Q: What does DFT-r2SCAN give for K$_4$Cu$_3$NiS$_5$ (Pm, no. 6)?
A: The G-modulus is 7 GPa and the Young's modulus E is 18 GPa.

Task: estimate the DFT-r2SCAN result for CaNi2Rh3 (P6/mmm).
Answer: G-modulus 77 GPa and Young's modulus E 199 GPa

Q: What does DFT-r2SCAN give for Cs$_2$CdSnO$_4$ (I$\bar{4}$, no. 82)?
A: The G-modulus is 15.2 GPa and the Young's modulus E is 41.2 GPa.

Q: What does DFT-r2SCAN give for CeThO$_4$ (R$\bar{3}$m, no. 166)?
A: The G-modulus is 85 GPa and the Young's modulus E is 222 GPa.

Task: estimate the DFT-r2SCAN result for BiCu$_7$Sc$_6$O$_{14}$ (R$\bar{3}$, no. 148).
Answer: G-modulus 44 GPa and Young's modulus E 119 GPa

Q: What does r2SCAN+rVV10 give for Cs$_7$SbTe$_2$ (Immm, no. 71)?
A: The G-modulus is 5 GPa and the Young's modulus E is 13 GPa.

Q: What does r2SCAN+rVV10 give for Tl2WO4 (C2)?
A: The G-modulus is 12 GPa and the Young's modulus E is 31 GPa.

Task: estimate the DFT-r2SCAN result for ordered Ta$_{0.5}$Nb$_{0.5}$B (Pmn2$_1$, no. 31).
Answer: G-modulus 218 GPa and Young's modulus E 523 GPa

Task: estimate the DFT-r2SCAN result for Zr2VAl3 (P63/mmc).
Answer: G-modulus 91 GPa and Young's modulus E 217 GPa

Task: estimate the DFT-r2SCAN result for CaBe$_2$N$_2$ (I4/mcm, no. 140).
Answer: G-modulus 70 GPa and Young's modulus E 176 GPa

Task: estimate the DFT-r2SCAN result for CuZn$_2$AlTe$_4$ (I$\bar{4}$2m, no. 121).
Answer: G-modulus 26 GPa and Young's modulus E 68 GPa

Task: estimate the DFT-r2SCAN result for aluminium carbide (Al$_4$C$_3$) (R$\bar{3}$c, no. 167).
Answer: G-modulus 92 GPa and Young's modulus E 226 GPa

Task: estimate the DFT-r2SCAN result for Na$_2$ScInS$_4$ (R$\bar{3}$m, no. 166).
Answer: G-modulus 36 GPa and Young's modulus E 88 GPa

Task: estimate the DFT-r2SCAN result for GdHf$_{16}$V(CN$_2$)$_9$N$_{18}$ (Cm, no. 8).
Answer: G-modulus 35 GPa and Young's modulus E 98 GPa

Experimentally, TiB2 (C32, P6/mmm) has a Young's modulus of 550 GPa. Experimentally, TiB2 (P6/mmm) has a shear modulus of 263 GPa.
Task: estimate the DFT-r2SCAN result for titanium diboride (TiB$_2$) (I4$_1$/amd, no. 141).
Answer: G-modulus 276 GPa and Young's modulus E 616 GPa

Task: estimate the DFT-r2SCAN result for NaNb$_{12}$C$_9$S$_6$ (P$\bar{3}$1m, no. 162).
Answer: G-modulus 58 GPa and Young's modulus E 145 GPa

Task: estimate the DFT-r2SCAN result for MoRu2 (P63/mmc).
Answer: G-modulus 142 GPa and Young's modulus E 370 GPa

Q: What does DFT-r2SCAN give for W$_4$CuSi$_7$ (P4mm, no. 99)?
A: The G-modulus is 141 GPa and the Young's modulus E is 351 GPa.

Task: estimate the r2SCAN+rVV10 result for NbXeF$_7$ (P$\bar{1}$, no. 2).
Answer: G-modulus 6 GPa and Young's modulus E 16 GPa

Q: What does r2SCAN+rVV10 give for SrFeN$_2$ (P$\bar{1}$, no. 2)?
A: The G-modulus is 29 GPa and the Young's modulus E is 78 GPa.

Task: estimate the r2SCAN+rVV10 result for Li$_3$Ba$_3$Sm$_2$ScO$_9$ (C2/c, no. 15).
Answer: G-modulus 50 GPa and Young's modulus E 128 GPa

Q: What does DFT-r2SCAN give for K$_3$Yb(OH)$_6$ (C2/c, no. 15)?
A: The G-modulus is 13 GPa and the Young's modulus E is 34 GPa.

Q: What does DFT-r2SCAN give for Co$_4$IrPd$_4$ (Cmcm, no. 63)?
A: The G-modulus is 69 GPa and the Young's modulus E is 187 GPa.

Q: What does DFT-r2SCAN give for La$_2$AlRhO$_6$ (P2$_1$/c, no. 14)?
A: The G-modulus is 91 GPa and the Young's modulus E is 235 GPa.